ZnInGaO<sub>4</sub> (No. 160), point defect N<sub>O</sub>, ordered configuration, O site (3 Ga, 1 Zn neighbors), charge state q = 0, 1 unpaired e⁻, orientationally averaged | HSE06 (partly with r2SCAN force constants) + T-matrix and Boltzmann transport (remark: the same calculation in r2SCAN missed its lab check; leaves out scattering by the defect's spin or reorientation; the real, disordered material conducts heat much less well) | critical defect density n<sub>c</sub> for a 10% loss of lattice thermal conductivity (LTC) at 300 K: 8e+20 cm⁻³
baddeleyite-type HfO<sub>2</sub>, point defect C<sub>i</sub>, charge +3, spin 1/2, about C1 symmetry, nucleus: O with 1 C at 1.35 Å and 3 Hf at 2.23 to 2.41 Å, 1.35 Å from the atom with the most spin | r2SCAN on HSE06 geometries (remark: this charge is never the stable one; in a test radical the isotropic part was over 25% off the all-electron value) | isotropic ¹⁷O HFCC: -31.1 MHz | anisotropic part b of the ¹⁷O hyperfine interaction (A∥ = a<sub>iso</sub> + 2b): -16.4 MHz
bare Ru(0001), reaction AlCl3 → AlCl2* + Cl* (dissociative adsorption), 1.01 nm² cell | rev-vdW-DF2//r2SCAN+rVV10 (remark: not checked against measurements) | binding energy before reaction (negative if bound): -2.28 eV | reaction energy from separated reactants to product: -2.57 eV | best-site reaction energy, separated reactants to product (best of the sites found): -2.64 eV
clean copper (111) surface, reaction Ru(EtCp)(dmpd) → Ru(EtCp)* + dmpd* (Ru(EtCp)(dmpd) = (2,4-dimethylpentadienyl)(ethylcyclopentadienyl)ruthenium), lateral cell area 0.88 nm², under 10 Pa of gas | transition-state theory on r2SCAN+rVV10 (remark: this method missed its lab check on sticking probabilities; a higher saddle may lie on the way; a structure isn't fully relaxed; crowded by its periodic images; the product can fall back, so it assumes a further step that takes 1 s; the saddle covers only part of the step; with estimated vibrations) | log10 of the site-normalized net reaction rate in s⁻¹ at 150 °C, with competing channels neglected: -10.9 | log10 of the site-normalized net reaction rate in s⁻¹ at 250 °C, with competing channels neglected: -11.3 | log10 of the site-normalized net reaction rate in s⁻¹ at 350 °C, with competing channels neglected: -11.8 | log10 of the site-normalized net reaction rate in s⁻¹ at 450 °C, with competing channels neglected: -12.2
isolated neutral Pd–Re atom pair, most stable electronic state found, E = 0 for the dissociated atoms | scalar-relativistic MP2 (remark: not checked against measurements; lacks spin-orbit coupling, which matters here; less sure, as one determinant describes the pair poorly) | V(r = 1.8 Å): 3.790 eV | V(r = 2 Å): 0.244 eV
Si(100)-(2×1):Cl with one Cl per dimer atom, reaction PCl3 → PCl2* + Cl* (opening one of the surface's Si-Si bonds), 1.18 nm² of surface per supercell | optB88-vdW//r2SCAN+rVV10 (remark: r2SCAN+rVV10 missed its lab check on barriers) | transition-state energy relative to the adsorbed state: 2.19 eV | ΔE<sub>TS</sub> (vs. separated reactants): 1.79 eV
monoclinic (P21/c) ZrO<sub>2</sub> with Gd on 12.5% and Ti on 6.25% of cation sites and compensating vacancies on 3.12% of O sites, σ = 0, single SQS configuration, Zr<sub>26</sub>Gd<sub>4</sub>Ti<sub>2</sub>O<sub>62</sub> | DFT-LDA (remark: not checked against measurements) | mean electronic dielectric constant: 5.24
the gas-phase dissociative ionization e⁻ + PH(NMe2) → PH + NMe2⁺ + 2 e⁻ | PBE0-D3(BJ)//ωB97X-D3(BJ) (remark: not checked against measurements; a ground state's spin is unsure; the ion is taken intact, though it has a lower isomer) | reaction threshold energy from thermochemistry at 0 K: 11.56 eV